| formula | symmetry | system | theory | remark | result | expt. |
|---|---|---|---|---|---|---|
| (10-1)-oriented monoclinic ScTi₂O₅ surface | C2/c, No. 15 | - | r²SCAN | - | surface energy γ 1.17 J/m^2 | - |
| monoclinic Gd₁₂Nb₃SbO₂₈ | C2/m, No. 12 | - | HSE | - | calculated energy gap including spin-orbit interaction 4.31 eV | - |
| Pt2Cu3 | R-3m | - | r²SCAN | - | density ρ 14.55 g/cm3; energy above the lowest-energy combination of other phases 33 meV/atom; atomisation energy per atom 4.75 eV/atom; density of states at the Fermi level 0.36 per eV per atom | - |
| monoclinic Sc₂WC₂ | C2/c, No. 15 | - | GGA-PBEsol | - | bulk modulus B0 160 GPa | - |
| α-copper gallium oxide | - | - | the study of doping limits (r2SCAN, against HSE06's band edges) | - | n-type doping limit below the conduction band minimum 0.64 eV; p-type doping limit relative to the valence band maximum -0.70 eV | - |
| Sr2Ge2Se5 | P21/c | - | r²SCAN | - | density ρ 4.86 g/cm3; energy above the lowest-energy combination of other phases -14 meV/atom; atomisation energy per atom 3.91 eV/atom | density 4.992 g/cm³ (monoclinic, calculated from lattice parameters) |
| (0001)-oriented rhombohedral Ca₂Al₃Si surface | R-3m, No. 166 | - | r²SCAN | - | r2SCAN E_ads(NH₃, molecular) -0.87 eV | - |
| 2H-MoSe2 | P63/mmc | neutral Mo vacancy, Mo-rich | r2SCAN+rVV10 | - | ΔEf 6.08 eV | - |
| orthorhombic Sr₃Ir | Pnma, No. 62 | - | optB86b-vdW | - | density ρ 5.55 g/cm3; energy above the lowest-energy combination of other phases 4 meV/atom; density of states at the Fermi level 0.57 per eV per atom | - |
| (210)-oriented alpha-K₂Hg₃Ge₂S₈ surface | - | - | r²SCAN | - | r2SCAN E_ads(H₂, molecular) -0.08 eV | - |
| (01-12)-oriented trigonal LiSrPd₂As₂ surface | P-3m1, No. 164 | - | r²SCAN | - | surface energy γ 0.66 J/m^2 | - |
| NdGaTe2 | Cmcm | - | HSE | 4f levels left out | calculated Eg 0.00 eV | - |
| KPb31Se32 | Pm-3m | - | r2SCAN+rVV10 | - | E_form -0.68 eV/atom | - |
| MgGeP2 | I-42d | - | derived from HSE06, and from the study of doping limits (r2SCAN, against HSE06's band edges) | - | Fermi energy range ΔEF between the two doping limits 1.54 eV | - |
| wurtzite BeO | P63mc | interstitial Cu | the study of a defect (r2SCAN, against HSE06's band edges) | - | mid-gap defect formation energy in the most favourable chemical-potential limit 9.12 eV; energy to form the interstitial from its elemental reservoir at a mid-gap Fermi level 9.12 eV | - |
| orthorhombic KSi₃As₃ | Pbam, No. 55 | - | HSE | - | calculated direct gap Eg^dir 2.07 eV | - |
| Cu2MgSnS4 | I-42m | (001) surface | r²SCAN | - | E_vac − E_VBM 5.13 eV | - |
| monoclinic Ba₄Mo₃O₁₀ | P2₁, No. 4 | without spin polarization | r²SCAN | - | calculated Eg 0.00 eV | - |
| orthorhombic LiPbCoO₄ | Imma, No. 74 | - | r2SCAN+U | - | E_form -1.37 eV/atom | - |
| rhombohedral CsCl₂F | R3m, No. 160 | - | HSE | - | calculated direct gap Eg^dir 4.58 eV | - |
| Ag2CdSnS4 | Pm | interstitial H | the study of a defect in HSE06 (with r2SCAN+rVV10's lattice and size correction) | - | HSE06 defect formation energy of interstitial hydrogen in the +1 charge state (Fermi level at the VBM, H₂ gas reservoir) 0.02 eV | - |
| orthorhombic MgHg₂S₃ | Imm2, No. 44 | - | r2SCAN+rVV10 | - | density ρ 5.90 g/cm3; energy above the lowest-energy combination of other phases 54 meV/atom; atomisation energy per atom 2.76 eV/atom | - |
| hexagonal FeCo₅Ge₃ | P6₃/mcm, No. 193 | - | r²SCAN | - | largest local moment 2.84 μ_B; net magnetization 0.50 T; magnitude of the spin polarisation of the Fermi-level density of states 36 %; magnetic energy difference ΔE = E_other − EFM (lowest-energy other order) -21 meV per magnetic atom | - |
| orthorhombic Mn₂Pt₅Ga | Cmmm, No. 65 | - | r²SCAN | - | bulk modulus B0 208 GPa | - |
| monoclinic ZnZrNb₂O₈ | P2, No. 3 | - | r²SCAN | - | shear modulus of elasticity 60 GPa; E-modulus 159 GPa | - |
| tetragonal PdBe₇Sn₈As₁₆ | I-4, No. 82 | - | r2SCANh | - | cell volume per atom 22.4 Å3/atom | - |
| orthorhombic TiSnO₄ | Cmmm, No. 65 | neutral oxygen vacancy | r2SCAN with the RPA's correction | - | RPA-corrected E_f(V_O) 4.50 eV | - |
| Sm4CoAl | F-43m | - | r²SCAN | - | cell volume per atom 25.8 Å3/atom | - |
| PbTiO4 | P2/c | - | HSE | - | cell volume per atom 11.7 Å3/atom | - |
| tetragonal CuZn₂AlS₄ | I-42m, No. 121 | - | r2SCAN+rVV10 | - | density ρ 3.86 g/cm3; energy above the lowest-energy combination of other phases 1 meV/atom; atomisation energy per atom 3.91 eV/atom | - |
| BaCN2 | I4/mcm | - | HSE | - | calculated direct gap Eg^dir 4.03 eV; calculated energy gap including spin-orbit interaction 3.83 eV | - |
| orthorhombic PrMoN₂ | Pnma, No. 62 | - | r²SCAN | - | density ρ 8.16 g/cm3; energy above the lowest-energy combination of other phases 28 meV/atom; density of states at the Fermi level 0.09 per eV per atom | - |